| compound | space group | system | functional | remark | lattice thermal conductivity at 300 K (perpendicular to c) [W/(m K)] | lattice thermal conductivity at 300 K (along c) [W/(m K)] |
|---|---|---|---|---|---|---|
| 4H-SiC | P63mc | Au on C's site, 4H polytype, hexagonal (h) C site, charge +1, no free-carrier scattering, 1e20 defects/cm³ | r²SCAN + T-matrix and Boltzmann transport | this method missed its lab check on dopants that give free carriers; the defect's scattering is probably a little low | 80.1 | 76.0 |